Simulation summary

| crystal | symmetry | case | functional | remark | result |
|---|---|---|---|---|---|
| ZrAuCuIn | F-43m | - | r2SCAN | - | DOS within ~0.2 eV of EF 0.343 states/eV per atom; average vF 6.816 10⁵ m/s; ħω_p (directional average) 5.077 eV; direction-averaged resistivity scaling figure of merit (ρ0λ) 14.19 10⁻¹⁶ Ω m² |
| trigonal ZnAgCu | No. 156 | - | PBEsol | - | DOS within ~0.2 eV of EF 0.264 states/eV per atom; average vF 11.03 10⁵ m/s; GH 38.00 GPa; Young's modulus (Voigt–Reuss–Hill average) 103.5 GPa; elastic tensor component C11 186.9 GPa; elastic tensor component C12 95.84 GPa |
| monoclinic Mg₂HfTaN₄ | No. 10 | - | HSE06 | - | DOS within ~0.2 eV of EF 0.162 states/eV per atom |
| trigonal InAuSb₂ | No. 156 | - | r²SCAN+D4 | - | DOS within ~0.2 eV of EF 0.519 states/eV per atom; average vF 6.679 10⁵ m/s |
| rhombohedral Cd₂Sn₂SeTe₃ | No. 160 | in the Pb₂Sn₂SeTe₃ lattice | rev-vdW-DF2 | doubtful: the cells may differ in a second way, such as a distortion that only some of them made, so their differences needn't come from the stated change | DOS within ~0.2 eV of EF 0.061 states/eV per atom |
| hexagonal TaZr₂ | No. 191 | - | r²SCAN+D3(BJ)-ATM | - | DOS within ~0.2 eV of EF 1.166 states/eV per atom; average vF 3.493 10⁵ m/s |
| orthorhombic TaRuSi | No. 63 | - | mBEEF | - | DOS within ~0.2 eV of EF 0.570 states/eV per atom |
| HfZrTa4 | F-43m | - | r²SCAN+rVV10+SOC | - | DOS within ~0.2 eV of EF 1.984 states/eV per atom |
| Sc2CuPd | Fm-3m | on the lattice of Sc2PtPd | SCAN | - | DOS within ~0.2 eV of EF 0.649 states/eV per atom; average vF 5.576 10⁵ m/s |
| tetragonal ZrIrAuZn | No. 119 | - | r²SCAN+D3(BJ) | - | DOS within ~0.2 eV of EF 0.265 states/eV per atom; average vF 2.948 10⁵ m/s |
| trigonal SnGePb₆ | No. 156 | - | WC | - | DOS within ~0.2 eV of EF 0.321 states/eV per atom |
| Mg2GaSi | Amm2 | -0.75% uniaxial strain along [100] | r²SCAN+SOC | - | DOS within ~0.2 eV of EF 0.164 states/eV per atom; average vF 9.951 10⁵ m/s; strain energy 0.426 meV/atom; σ_uniaxial (tensile > 0) -0.964 GPa |
| hexagonal InSH | No. 187 | - | PBEsol | - | DOS within ~0.2 eV of EF 0.308 states/eV per atom; average vF 5.387 10⁵ m/s |
| W3Mo | P4/nmm | on the lattice of Ta3Mo | LDA | doubtful | DOS within ~0.2 eV of EF 0.499 states/eV per atom |
| PbGe3Si | Imm2 | - | r2SCAN | - | DOS within ~0.2 eV of EF 0.060 states/eV per atom |
| CaAgCu | P4/nmm | - | r2SCAN | - | DOS within ~0.2 eV of EF 0.407 states/eV per atom; ħω_p (directional average) 4.351 eV; basal-plane Drude plasma energy ħω_p 4.965 eV; c-axis unscreened plasma energy 2.737 eV; direction-averaged resistivity scaling figure of merit (ρ0λ) 18.94 10⁻¹⁶ Ω m²; ρλ perpendicular to the c-axis 15.00 10⁻¹⁶ Ω m² |
| AuSbSn | F-43m | - | LAK | doubtful | DOS within ~0.2 eV of EF 0.340 states/eV per atom |
| tetragonal LiBaAgVSe₄ | No. 82 | - | vdW-DF-cx | - | DOS within ~0.2 eV of EF 0.452 states/eV per atom; spin polarization around the Fermi energy 99.98 %; largest local magnetic moment (spin contribution) 1.070 μB |
| Hf₂AlN MAX phase | No. 194 | - | r2SCAN | - | DOS within ~0.2 eV of EF 0.333 states/eV per atom |
| cubic CaZn₂In | No. 225 | - | WC | - | DOS within ~0.2 eV of EF 0.321 states/eV per atom |
| tetragonal YLaRu₂Sn₂ | No. 99 | - | PBEsol | - | DOS within ~0.2 eV of EF 0.745 states/eV per atom; GH 33.53 GPa; Young's modulus (Voigt–Reuss–Hill average) 88.42 GPa; elastic tensor component C11 154.1 GPa; elastic tensor component C12 70.21 GPa; elastic tensor component C13 42.40 GPa |
| 2H-niobium disulphide | No. 194 | +2.4% equibiaxial strain in (0001), other strain components zero | BEEF-vdW | - | DOS within ~0.2 eV of EF 1.042 states/eV per atom; strain energy 15.19 meV/atom; direction-averaged in-plane stress σip (positive for tension) 4.748 GPa |
| cubic lanthanum trialuminide | No. 221 | - | HSE06 | doubtful | DOS within ~0.2 eV of EF 0.370 states/eV per atom; average vF 7.398 10⁵ m/s |
| monoclinic Y₄In₃GaSe₂ | No. 6 | - | LDA | - | DOS within ~0.2 eV of EF 0.240 states/eV per atom |
| tetragonal HfPt₆Ga | No. 123 | - | LAK | - | DOS within ~0.2 eV of EF 0.504 states/eV per atom |
| MoPdZn2 | P4/mmm | on the lattice of NbPdZn2 | r²SCAN+SOC | - | DOS within ~0.2 eV of EF 0.534 states/eV per atom; average vF 4.704 10⁵ m/s |
| tetragonal Fe₆SnGe | No. 123 | in the Fe₆GaGe lattice | r2SCAN | - | DOS within ~0.2 eV of EF 0.453 states/eV per atom; spin polarization around the Fermi energy -3.10 %; largest local magnetic moment (spin contribution) 2.647 μB |
| Ta2NbWO6 | R3 | - | TM | - | DOS within ~0.2 eV of EF 0.605 states/eV per atom |
| L21 MnCo₂Al | - | (001) plane strained biaxially by -0.8% | LDA | - | DOS within ~0.2 eV of EF 0.551 states/eV per atom; average vF 1.550 10⁵ m/s; spin polarization around the Fermi energy 85.71 %; largest local magnetic moment (spin contribution) 2.483 μB |
| orthorhombic SrHg₂O₃ | No. 71 | - | r2SCAN | - | DOS within ~0.2 eV of EF 0.198 states/eV per atom |
| tetragonal Ba₂Y₂LiAg₃ | No. 107 | under uniaxial strain of -1.5% in the [001] direction, other dimensions fixed | SOGGA11 | - | DOS within ~0.2 eV of EF 0.975 states/eV per atom; strain energy 1.562 meV/atom; σ_uniaxial (tensile > 0) -0.711 GPa |
| SiNbC2 | I41/amd | - | HSE06 | - | DOS within ~0.2 eV of EF 0.322 states/eV per atom |